Task: estimate the r2SCAN result for Rh$_2$TaTi in P4/mmm.
Answer: real permittivity ε′ at 633 nm 4.1 and imaginary part of the relative permittivity at 633 nm 24

Task: estimate the r2SCAN+rVV10 result for C6H3ClN2O5 in P21.
Answer: average Bader charge of C 0.28 e, average Bader charge of H 0.33 e, average Bader charge of O -0.63 e, average Bader charge of N 0.34 e and average Bader charge of Cl -0.20 e

Q: What does HSE06 give for C$_8$H$_{30}$N$_4$O$_{24}$Sc$_2$ in P-1?
A: The computed band gap is 5.22 eV.

Q: What does r2SCAN give for Rh$_2$ScSb in Fm-3m?
A: The Sc 3d orbital occupancy per atom is 1.8, the Sc 3d-band center vs. E$_F$ (occupied states) is -3.03 eV, the Rh 4d orbital occupancy per atom is 8.5, the Rh 4d-band center vs. E$_F$ (occupied states) is -2.84 eV, the Sb 5s orbital occupancy per atom is 1.5 and the Sb 5s-band center vs. E$_F$ (occupied states) is -11.14 eV.

Task: estimate the r2SCAN result for Ga$_3$CuP$_2$Se$_2$ in P-4m2.
Answer: electric field gradient V$_{zz}$ at Se -20.2 ×10²¹ V/m² and (V$_{xx}$ − V$_{yy}$)/V$_{zz}$ at the Se site 0.57

Q: What does HSE06 give for Cu8O8(NO3) in Fmm2?
A: The largest magnitude of the magnetisation integrated over one Cu-centred atomic sphere is 0.73 μB and the largest magnitude of the magnetisation integrated over one O-centred atomic sphere is 0.16 μB.

Task: estimate the r2SCAN+rVV10 result for Ga5I4Br in I4.
Answer: electron effective mass for density of states calculations 0.77 mₑ, CB effective density of states at 300 K 1.7e+19 cm^-3, CB1–CB2 separation 0.57 eV, hole effective mass m$_p$* 0.27 mₑ, valence-band density-of-states effective mass 0.68 mₑ and effective density of states for holes at T = 300 K 1.4e+19 cm^-3

Q: What does r2SCAN give for Zn$_5$PdSc$_2$ in Cmcm?
A: The energy width ΔE of the hyperbolic window is 0.00 eV and the average interband contribution to Im(ε) in the 800–2500 nm range is 46.

Q: What does HSE06 give for MgV6O5F19 in P1?
A: The computed band gap is 2.98 eV.

Task: estimate the r2SCAN result for SrZn$_2$As$_2$O$_8$ in P2$_1$/c.
Answer: electron effective mass for density of states calculations 0.43 mₑ, CB effective density of states at 300 K 7.2e+18 cm^-3, CB1–CB2 separation 1.59 eV, hole effective mass m$_p$* 15 mₑ, valence-band density-of-states effective mass 15 mₑ and effective density of states for holes at T = 300 K 1.5e+21 cm^-3

Q: What does r2SCAN give for In$_3$ZnPt$_2$Ca$_2$ in Cm?
A: The formation energy is -0.77 eV per atom.

Task: estimate the r2SCAN result for AlCuTi$_4$C$_2$ in P-6m2.
Answer: Ti 3d orbital occupancy per atom 2.8, Ti 3d-band center vs. E$_F$ (occupied states) -2.26 eV, Cu 3d orbital occupancy per atom 9.7, Cu 3d-band center vs. E$_F$ (occupied states) -3.08 eV, Al 3p orbital occupancy per atom 2.4 and Al 3p-band center vs. E$_F$ (occupied states) -2.55 eV

Task: estimate the r2SCAN result for Co$_3$Si in Cmcm.
Answer: C44 118 GPa, C55 160 GPa and C66 149 GPa

Q: What does r2SCAN+rVV10 give for U$_3$PaK$_4$Se$_8$ in R-3m?
A: The formation energy is -1.61 eV per atom.

Task: estimate the r2SCAN result for K4ZnW3O12 in P-1.
Answer: average Bader charge of K 0.88 e, average Bader charge of Zn 1.42 e, average Bader charge of W 2.93 e and average Bader charge of O -1.14 e

Q: What does r2SCAN+U give for Cr$_2$MnPbO$_8$ in C2/m?
A: The V/N is 14.7 Å^3/atom.

Task: estimate the r2SCAN result for RuY$_2$ in P-62m.
Answer: partial DOS of Y 4d states at E$_F$ per eV and Y atom 0.24 and partial DOS of Ru 4d states at E$_F$ per eV and Ru atom 0.13

Q: What does r2SCAN+rVV10 give for SrBi$_2$O$_7$B$_2$ in P6$_3$/m?
A: The V/N is 12.8 Å^3/atom.

Q: What does r2SCAN give for Pt$_{12}$PdMg$_3$ in P4/mmm?
A: The C11 is 296 GPa, the C12 is 180 GPa, the C13 is 176 GPa, the C33 is 299 GPa, the C44 is 104 GPa and the C66 is 114 GPa.

Q: What does r2SCAN+rVV10 give for NpBiTl$_2$S$_4$ in P2/m?
A: The V/N is 27.0 Å^3/atom.

Task: estimate the r2SCAN result for Ir$_3$La$_2$Ge in R-3m.
Answer: La 5d orbital occupancy per atom 2.2, La 5d-band center vs. E$_F$ (occupied states) -3.07 eV, La 4f orbital occupancy per atom 0.3, La 4f-band center vs. E$_F$ (occupied states) -2.08 eV, Ir 5d orbital occupancy per atom 8.0 and Ir 5d-band center vs. E$_F$ (occupied states) -2.68 eV

Q: What does r2SCAN give for Al$_2$Sr$_3$Si$_4$ in C2/m?
A: The shear modulus G is 39.9 GPa, the tensile modulus is 96.4 GPa, the Poisson's ratio is 0.21, the calculated density is 3.34 g cm⁻³, the bulk modulus B is 53.9 GPa and the universal anisotropy index (5G_V/G$_R$ + K$_V$/K$_R$ − 6) is 0.70.

Task: estimate the r2SCAN result for Ta$_2$GeC in P6$_3$/mmc.
Answer: shear modulus G 114 GPa, tensile modulus 293 GPa, Poisson's ratio 0.28, calculated density 13.1 g cm⁻³, bulk modulus B 225 GPa and universal anisotropy index (5G_V/G$_R$ + K$_V$/K$_R$ − 6) 1.1

Task: estimate the r2SCAN result for MoZrHf in I4mm.
Answer: Hf 5d orbital occupancy per atom 2.9, Hf 5d-band center vs. E$_F$ (occupied states) -1.64 eV, Zr 4d orbital occupancy per atom 3.0, Zr 4d-band center vs. E$_F$ (occupied states) -1.60 eV, Mo 4d orbital occupancy per atom 5.4 and Mo 4d-band center vs. E$_F$ (occupied states) -1.57 eV